{"formula": "GeO6SbY", "sg": "No. 146", "xc": "HSE06", "theoretical smallest direct gap [eV]": 5.56, "crystallographic density Dx [g cm⁻³]": 5.37, "energy relative to competing phases [meV per atom]": 59}